First-principles data

According to DFT (r2SCAN), SrBaTi2N4 [P4mm] (remark: without LO-TO splitting) has a highest zone-center phonon of 810 cm-1.

According to DFT (PBEsol), LaLu2Y3Bi6 [C2/m] has a formation energy of -0.90 eV/atom.

According to PET-OMAD-S (machine-learned potential), beta-gallium oxide [C2/m] (-1.5% biaxial strain in the (010) plane) has an energy relative to the unstrained cell of 5.156 meV/atom and a mean in-plane stress, positive in tension of -5.289 GPa.

According to DFT (LDA), VGeP [I4mm] has a formation energy of -0.45 eV/atom.

According to SevenNet-0 (machine-learned potential), Mg2LuNbO6 [R3] has a lowest optical phonon at the zone centre (negative if imaginary) of 143.6 cm⁻¹.

According to SCAN, Sn4Se5S3 [Cm] has a calculated band gap of 0.71 eV.

At the DFT (r2SCAN) level, CuAgZnSiSTe3 [P1] (-1.6% biaxial strain in the (001) plane) shows a volume of 25.4 Å³/atom.

At the PET-OMat-S (machine-learned potential) level, SrCuAg [P-6m2] shows a shear modulus (Hill average) of 17.60 GPa, a Young's modulus (Hill average) of 46.14 GPa, an elastic constant C11 of 71.96 GPa, an elastic constant C12 of 40.97 GPa, an elastic constant C13 of 27.80 GPa and an elastic constant C33 of 45.64 GPa.